formula  space group  system  theory  remark  result
gaseous Ir(PF3)⁺  -  cation of: (trifluorophosphine)iridium  ωB97M-V//ωB97X-D3(BJ)  -  GS spin multiplicity 3
Mo(110) with half a monolayer of O adsorbed at three-fold hollows in a (2×1) pattern  -  C atom (bonded to 2 H and 2 C; C-C 1.52 to 1.53 Å) of intact adsorbed HexSH, adsorbed at a surface density of 0.89 × 10¹⁴ per cm²  r2SCAN+rVV10  at best metastable, as a reacted form is lower  r(C-H) 1.10 Å; z coordinate relative to the highest non-hydrogen atom of the slab without adsorbate 3.5 Å
Al₃Sc  Pm3̄m, No. 221  Al_Sc center  RPBE + dilute-defect thermodynamics  not checked against measurements  effective E_f of the defect in stoichiometric material at low T 1.53 eV
an extra Sb atom in organosilicate glass (SiCOH) with one methyl group to each Si  -  charge 0, mean over cells  DD-PBE0 on r2SCAN geometries  not checked against measurements; the glass is a bond-switching model; an electronic state is unsure  Em (10 Å, from lowest-energy site) 2.11 eV
the aqueous cleavage of the Si-O bond of Si(CH(CH3)2)(OH)2-OSiH3 (a cluster model of a low-k film or a silane's monolayer) by F⁻  -  3 further explicit waters, etchant at 1 mol/L, associative path  LC-ωPBE-D3(BJ)/SMD//B3LYP-D4  this method missed its lab check; the change with temperature is unreliable  decadic logarithm of the Eyring–Polanyi rate per bond in s⁻¹ at 80 °C with etchant at 1 mol dm⁻³ -1.3
Si-doped CaTiO₃ perovskite (1 Si replacing Ti per 8 f.u.)  -  unstressed P1̄ cell, pseudocubic setting a ≤ b ≤ c, monodomain, constant strain, 0 K  LDA  the same calculation in r2SCAN+rVV10 missed its lab check; functionals disagree over twofold along one direction; r2SCAN+rVV10 overestimates undoped CaTiO3's permittivity  minimum principal static relative permittivity 99.0; intermediate principal static dielectric constant 111; max. principal static k-value 118
α-Si3N4  P31c  Pd on Si's site, on the 6c site with 4 N neighbours at a mean 1.74 Å  r2SCAN with HSE06 band edges  a charge may not be stable; the carriers may be the host's own  upper limit of the stable charge-state range 2 e
amorphous Al₂O₃ with 7.2 OH groups/nm²  -  C atom (bonded to 3 H and C) of intact adsorbed MeCHO, adsorbed at a surface density of 0.90 × 10¹⁴ per cm²  r2SCAN ΔSCF on r2SCAN+rVV10 geometries  not checked against measurements; one small patch, and a learned potential made the glass; the surface is metastable, as it has a lower form; at best metastable, as a reacted form is lower; less sure, as electrons probably drifted into a level that the hole pulls down  core-level C 1s binding-energy shift (relative to C bonded to 3 H and C in gaseous MeCHO) 0.08 eV; final-state (screening) part of the C 1s shift (relative to C bonded to 3 H and C in gaseous MeCHO) -0.85 eV
oxygen-doped wurtzite GaN (6.25% of the anion sites) with 2.08% compensating cation vacancies  -  fully relaxed Ga₄₇N₄₅O₃ supercell  r2SCAN+rVV10  -  mass density 6.058 g/cc; effective polar phonon frequency normal to the c axis 553 cm-1; effective polar phonon frequency along the c axis 519 cm-1
reaction Ti(N(CH3)2)2* → Ti(CH3NCH2)(N(CH3)2)* + H* on Si-terminated C49-TiSi2(021) (axes a < c < b)  -  -  harmonic transition-state theory on rev-vdW-DF2  this method missed its lab check on barriers; the barrier may be too low, as DFT didn't follow the whole path  200 °C forward rate constant, log10(k/s⁻¹) 4.2; 300 °C forward rate constant, log10(k/s⁻¹) 5.5; 400 °C forward rate constant, log10(k/s⁻¹) 6.4; log10 of the backward rate constant in site⁻¹ s⁻¹ at 300 °C and unit coverages 4.8
the gas-phase reaction Ta(NEt)Et3 → Ta(NEt)HEt2 + C2H4  -  -  ωB97M-V  not checked against measurements; the saddle lies below the separated products  ΔH‡ (298 K), one step 111.6 kJ/mol; ΔG‡ (298 K, 1 bar), one step 124 kJ/mol; ΔG‡ (500 K, 1 bar), one step 130 kJ/mol; ΔG‡ (700 K, 1 bar), one step 135 kJ/mol; one-step activation entropy at 298 K and 1 bar -41 J/(mol K)
a-InGaZnO₄ (low density, 4.75 g/cc)  -  O atom (bonded to 2 In and 1 Ga at 1.81 to 2.12 Å), melt-quench model no. 8, without defects  HSE06 on r2SCAN geometries  such values missed their lab check; a learned potential made the glass  ¹⁷O C_Q 4.95 MHz
neutral Ga atom interacting with a neutral Hf atom in vacuum  -  lowest state found, E(AB) − E(A) − E(B)  scalar-relativistic Hartree-Fock  not checked against measurements; lacks spin-orbit coupling, which matters here  E_int at R = 1 Å 169.3 eV; E_int at R = 1.1 Å 108.9 eV; E_int at R = 1.2 Å 71.36 eV; E_int at R = 1.3 Å 47.21 eV; E_int at R = 1.4 Å 31.59 eV; E_int at R = 1.5 Å 21.42 eV
monoclinic HfO₂  -  Li_Hf center, net charge -3 e  r²SCAN  rough, as an atom is too loosely held to be harmonic  minimum principal value of the onsite force-constant tensor Φii of the lithium atom 1.8 eV/Å²; Li self-force constant in the principal direction of intermediate stiffness 2.6 eV/Å²; on-site IFC of Li (stiffest axis) 4.2 eV/Å²
Br-terminated Si(001)-(2×1) except at the reaction site  -  reaction PH3(g) → PH2* + H* (dissociative adsorption) at the two atoms of one dimer (bare Si and bare Si), in-plane supercell area 2.36 nm²  transition-state theory on HSE06-D3(BJ)//r2SCAN+rVV10  r2SCAN+rVV10 missed its lab check on barriers  common logarithm of the rate constant in s⁻¹ for the adsorbed reactant to cross the barrier at 400 °C 7.7; common logarithm of the rate constant in s⁻¹ for the adsorbed reactant to cross the barrier at 600 °C 8.8; common logarithm of the rate constant in s⁻¹ for the adsorbed reactant to cross the barrier at 800 °C 9.5; common logarithm of the rate constant in s⁻¹ for the adsorbed reactant to cross the barrier at 1000 °C 10.0
Mo_S in free-standing monolayer 2H-MoS₂ under 2% biaxial tensile strain  -  -  HSE  -  stable charge state at midgap Fermi level 0.00 e; largest stable q (signed) 1 e; most negative stable charge state -1 e
aqueous oxidation of the Si-H bond of Si(SiH3)2F-H (a cluster model of silicon) by H2O2 with HF  -  3 extra waters included explicitly, relative to the preassociated etchant at 1 M, single-step oxidation path  ωB97M-V/C-PCM//B3LYP-D4  this method missed its lab check; the change with temperature is unreliable  log10 of the Eyring rate constant per bond (s⁻¹) at 80 °C and 1 M preassociated etchant -4.7
α-cristobalite SiO2(101) with 2.4 OSiMe3 and 2.4 OH per nm²  -  reaction O-H* + SiMe3(NMe2) → O-SiMe3* + HNMe2 (first ligand exchange), in-plane supercell area 1.63 nm²  ωB97M-V//r2SCAN+rVV10 with a CCSD(T) cluster correction  not checked against measurements  adsorption energy before reaction (negative if bound) -0.59 eV; ΔE_rxn from the separated reactants to the separated products -0.91 eV; E(adsorbed products) − E(separated reactants), before desorption -1.21 eV; energy of desorption of the gaseous product 0.30 eV
splitting of RhH(CO)₃* into co-products RhH(CO)₂* and CO* on the (111) face of rhodium  -  -  rev-vdW-DF2  this method puts whole depositions too far uphill  ΔEr (each adsorbed species calculated separately) -0.42 eV
α-quartz GeO₂  P3₁21, No. 152  Hᵢ center, lowest-energy configuration for each charge state  HSE  not checked against measurements  minimum principal component of the elastic dipole tensor, charge state +1, Fermi level at the valence band maximum (positive for expansion) -2.0 eV; elastic dipole P_mid (intermediate eigenvalue, positive for outward expansion of the crystal), charge +1, EF = VBM 0.2 eV; highest principal component of the elastic dipole tensor, P_max (charge state +1, Fermi level at the valence band maximum, positive for expansion of the host) 1.7 eV
cyclo[CH2CH2CH2CH2CH2CH2CH2CH] adsorbed on Ir(111)  -  -  r2SCAN+rVV10//rev-vdW-DF2  the same calculation in rev-vdW-DF2 missed its lab check  formation energy w.r.t. CH₄(g) + H₂(g) 5.60 eV
bilayer of WSSe (Se-W-S from the bottom) on WSSe (S-W-Se from the bottom) in AbA CbC stacking  -  atomic planes listed from the bottom, A/B/C for anions and a/b/c for cations  optB86b-vdW  not checked against measurements  interlayer shear mode (SM) frequency for rigid layers 9.0 cm-1; wavenumber of the rigid-layer breathing mode 24.5 cm-1
L10 TiGa  -  relaxed using the r2SCAN functional  r²SCAN  -  ρ₀λ product along a (constant mean free path approximation) 8.87 ×10⁻¹⁶ Ω m²; c-axis ρ₀λ figure of merit in the constant-mean-free-path approximation 12.6 ×10⁻¹⁶ Ω m²; resistivity times electron mean free path (same λ for all states, from the directional mean of the conductivity) 9.84 ×10⁻¹⁶ Ω m²
gaseous Pd(hfac)⁻  -  singlet, anion of: (hexafluoroacetylacetonato)palladium  ωB97X-D3(BJ)  -  Hirshfeld atomic charge of Pd 0.00 e; Hirshfeld charge on the hexafluoroacetylacetonato ligand -1 e